We ran HSE06 on r2SCAN geometries on a Zn atom (bonded to 3 O; to 4 O without the defect; 3.21 Å from the defect) at interstitial H (charge -1; as a hydroxyl; nearest metals Zn at 2.4 Å, Zn at 2.5 Å, Zn at 2.5 Å, Zn at 2.6 Å and Zn at 2.7 Å) in amorphous In-Zn mixed oxide with a molar In-to-Zn ratio of 1:5 (remark: such values missed their lab check; a learned potential made the glass; metals trap two of the electrons, and in HSE06 such forms are almost never as stable as charge +1; includes a lasting rearrangement of the glass) and found that its C_Q(⁶⁷Zn) is 9.1 MHz. We ran HSE06 on r2SCAN geometries on a Zn atom (bonded to 4 O at 1.93 to 2.01 Å) in underdense amorphous InGaZnO4 of density 4.75 g/cm³ (defect-free, melt-quenched sample 4) (remark: such values missed their lab check; a learned potential made the glass) and found that its C_Q(⁶⁷Zn) is 12.2 MHz. When a Zn atom (bonded to 5 O; 2.72 Å from the defect) at interstitial H (charge +1; as a hydroxyl; nearest metals Zn at 2.3 Å, Zn at 2.6 Å, Zn at 2.7 Å, In at 2.8 Å and In at 2.8 Å) in non-crystalline In–Ga–Zn oxide with [In]:[Ga]:[Zn] = 4:2:3 is calculated with LAK on r2SCAN geometries (remark: such values missed their lab check; a learned potential made the glass), the C_Q(⁶⁷Zn) is 7.3 MHz. We ran LAK on r2SCAN geometries on a Zn atom (bonded to 4 O; 3.44 Å from the defect) at an O vacancy holding one H (charge -1; as H on metal; the missing O was bonded to 1 In, 1 Ga and 2 Zn; nearest metals Zn at 1.6 Å, In at 1.6 Å, Zn at 2.1 Å, Zn at 2.4 Å and Ga at 2.9 Å) in non-crystalline In–Ga–Zn oxide with [In]:[Ga]:[Zn] = 1:1:4 (remark: such values missed their lab check; a learned potential made the glass; it may ionize in a larger cell; metals trap two of the electrons, and in HSE06 such forms are almost never as stable as charge +1; the sign means little, as η is near 1) and found that its C_Q(⁶⁷Zn) is -23.8 MHz. When a Zn atom (bonded to 4 O; 3.66 Å from the defect) at an O vacancy holding two H (charge +2; as one H on metal and a hydroxyl; the missing O was bonded to 1 In and 3 Zn; nearest metals Zn at 1.9 Å, Zn at 1.9 Å, In at 2.4 Å, Zn at 2.5 Å and Zn at 3.0 Å) in amorphous In-Zn mixed oxide with a molar In-to-Zn ratio of 1:3 is calculated with LAK on r2SCAN geometries (remark: such values missed their lab check; a learned potential made the glass), the C_Q(⁶⁷Zn) is 20.5 MHz.